Computed values

With BEEF-vdW on rev-vdW-DF2 geometries, we obtain for an ordered monolayer of the silanetriol C11H24O3Si (O-H* + R-Si(OH)3 → O-Si(OH)2R* + H2O, R = undec-10-enyl) on α-Al₂O₃(0001) (hydroxylated, 15.3 μ-OH/nm²) (5.11 molecules per square nanometre, with 1 in the computational cell) (remark: this kind of calculation missed its lab check; such changes were mostly too negative; the silanes aren't cross-linked) a change in work function on coating (the step in the vacuum level, with no band bending) of 1.44 eV.